LaIrSi3 in I4mm by HSE06 (remark: without LO-TO splitting) → maximum zone-center phonon frequency (no LO-TO splitting) 395 cm^-1
LaYMn2Co2P4 in C222 by PBEsol (remark: without LO-TO splitting) → maximum zone-center phonon frequency (no LO-TO splitting) 432 cm^-1